Calculated properties

SiO2 (amorphous, Si:OH = 6:1, model formula Si36O75H6), reaction Si-O + H2S → Si-SH + H-O of one molecule with one Si-O bond, transition state for attack on a representative 1.61 Å Si–O bond, attacked Si coordinated by 4 O, leaving O by 2 Si at 156° to that bond / r²SCAN+rVV10 (remark: the glass is a bond-switching model) / net charge on the attacked Si by Bader partitioning 3.15 e / QTAIM charge of the leaving O atom -1.51 e / Bader charge of the molecule-derived S -0.52 e / Bader charge of the transferred hydrogen 0.44 e
zinc-blende InP (F-43m), N on P's site next to O on P's site, charge -1, atom: In with 1 N at 2.34 Å, 2 P at 2.73 Å and 1 O at 2.91 Å, 2.3 Å from the defect / PBEsol ΔSCF on r²SCAN geometries (remark: such values missed their lab check, which had only other elements; one k-point can split like atoms by about 0.3 eV) / change in indium 3d binding energy from its perfect-crystal value -0.82 eV
bare Cu2O(111) surface, O atom (in C2F3O2; bonded to C; accepting an H bond from O) of reacted CF3COOH (split into C2F3O2 (on Cu) and H (on O)), at a coverage of 0.81/nm² / HSE06 ΔSCF on r²SCAN+rVV10 geometries (remark: its lab check passed, but had no case like this; another termination may be more stable; the surface is metastable, as it has a lower form; includes a rearrangement of the slab; other products may be lower; less sure, as electrons probably drifted into a level that the hole pulls down) / O 1s core ionization energy (relative to the vacuum level of the surface with no adsorbate, calibrated using one experimental peak) 537.05 eV / O 1s chemical shift referenced to the substrate's own O 1s line 1.38 eV
corundum (Al2O3), Ni incorporated on the Al sublattice, spin-1/2 center with charge -2 and roughly C1 symmetry / HSE / spin population summed over all Al atoms 0.00 electrons / spin population summed over all Ni atoms 0.95 electrons / spin population summed over all O atoms 0.06 electrons
Sn-doped AlN (P63mc, 6.25% of Al sites substituted, 3.0×10²¹ cm⁻³), periodic neutral impurities, r2SCAN lattice of the undoped host, spin-orbit coupling neglected / LAK on r²SCAN geometries (remark: not checked against measurements) / calculated band centre of the majority-spin Sn s impurity band in the band gap above the VBM 3.88 eV / calculated minimum energy of the majority-spin Sn s impurity band in the band gap, measured from the valence-band edge 3.28 eV / calculated top of the spin-majority Sn s states within the gap relative to the valence band maximum 4.15 eV / electron filling of the spin-majority Sn s-derived gap level 100 % / Sn projection of the majority-spin Sn s-like in-gap band 32 %
HCN adsorbed on Si-terminated tetragonal WSi2(112) precovered with 14.5 Si per nm², 1.24 nm² cell / rev-vdW-DF2 (remark: this method missed its lab check on clean surfaces; an adsorbed state may be short-lived; the search may have missed a lower arrangement of the layer) / adsorption energy E_ads (negative = bound) -1.68 eV
V2N (P-31m), C migration by the interstitial mechanism, on the way C takes a site of N and pushes that atom out, in the fastest direction, along [001], under 1 bar each of CH4 and H2, as if the solution stayed dilute and no compound formed / r²SCAN + harmonic transition-state theory (remark: not checked against measurements; the lowest interstitial has a host atom off its site, which may take a high barrier to reach; in the undisturbed crystal it would dissolve less, bind to vacancies more strongly and perhaps move faster; one saddle of the network is mostly a move of host atoms, with an assumed prefactor; beyond the dilute limit, so only a formal value) / log10 permeability in atoms/(m·s) at 400 °C 1.7 / log10 permeability in atoms/(m·s) at 800 °C 11.6
HCOOH* → HCO* + OH* on the Rh(211) surface with 1.7 (EtCp) nm⁻² preadsorbed, lateral cell area: 1.78 nm² / r²SCAN+rVV10//rev-vdW-DF2 (remark: the same calculation in rev-vdW-DF2 missed its lab check on clean surfaces' barriers; the slab's lower magnetic state isn't used) / activation energy from the adsorbed reactant 0.55 eV / reverse activation energy relative to the separately adsorbed products 1.22 eV
bare RuAl(110) surface, Cl atom (in Cl3Nb; bonded to Nb; Cl-Nb 2.33 Å) of reacted NbCl5 (split into Cl3Nb (on Al and Ru) and 2 × Cl (on Al and Ru)), at a coverage of 1.00/nm² / RPBE ΔSCF on r²SCAN+rVV10 geometries (remark: not checked against measurements; other products may be lower) / ΔE_B(Cl 2p3/2) + Φ(adsorbate-free surface), relative to the average over 5 Cl bonded to Nb in gaseous NbCl5 -2.47 eV
transition state of the gas-phase protolysis RhCp(CO)2 + CH3CH2OH → Rh(CH3CH2O)(CO)2 + CpH, via the spin-singlet route / ωB97X-D3(BJ) / breaking Rh–C bond length 2.38 Å / Mayer bond order (MBO) of the Rh–C bond being broken 0.62 / breaking H–O bond length 1.40 Å / Mayer bond order (MBO) of the H–O bond being broken 0.24 / r_Rh–O (forming bond) 2.03 Å / Mayer bond order (MBO) of the Rh–O bond being formed 0.47
reaction CHCC* → CH* + C2* on Al-terminated D0₂₃-ZrAl3(110) / harmonic transition-state theory on rev-vdW-DF2 (remark: this method missed its lab check on barriers) / log10 of the forward rate constant in s⁻¹ at 200 °C -2.6 / log10 of the forward rate constant in s⁻¹ at 300 °C 0.1 / log10 of the forward rate constant in s⁻¹ at 400 °C 2.0 / log10 of the reverse rate constant in s⁻¹ at 300 °C, per site at unit coverages 3.6
the reaction Ni(tmeda)Cl* + Al(CH3)2Cl2* → Ni(tmeda)(CH3)Cl* + Al(CH3)Cl2* on Al-terminated NiAl(100), tmeda: tetramethylethylenediamine / rev-vdW-DF2 (remark: this method puts whole depositions too far uphill; a bond is so stretched that an adsorbate may be little more than its pieces) / reaction energy with each species adsorbed separately 0.35 eV
a single Al adatom on monolayer MoSe2, unreacted with the surface / r²SCAN+rVV10 (remark: this method missed its lab check) / energy released on adsorbing a free atom from vacuum (positive if exothermic) 1.39 eV
short-circuited SrRuO3/PbTiO3/SrRuO3 (001) capacitor with a tetragonal P4mm film and RuO2-terminated electrodes, 17 cation planes thick, ending in PbO, cubic perovskite SrRuO3 strained to fit the film, abrupt single-domain model, with La in place of all the outermost cations at its top interface, polarized away from the top interface, reached by spontaneous reversal from the opposite polarity / r²SCAN+rVV10 (remark: not checked against measurements) / out-of-plane strain at the film centre with respect to bulk constrained to the same in-plane lattice -1.6 % / mean out-of-plane polar cation–anion off-centring in the bulk material 0.41 Å
gas-phase dissociation Nb(O)H(OiPr)2⁻ → NbH(OiPr)2⁻ + O / ωB97M-V//ωB97X-D3(BJ) (remark: not checked against measurements; a ground state's spin is unsure) / energy of dissociation at 0 K 7.90 eV
TiN(111) with a complete NH monolayer at the would-be N positions, Al atom (bonded to 2 C and Cl, and to N of the surface) of intact adsorbed AlMe2Cl, at a coverage of 1.08/nm² / r²SCAN+rVV10 (remark: an idealized termination; a bond of the surface opens) / aluminum–carbon bond length 1.99 Å / aluminum–chlorine bond length 2.25 Å / Al–N(surf) bond length 1.93 Å / vertical distance above the highest heavy atom of the adsorbate-free surface 2.0 Å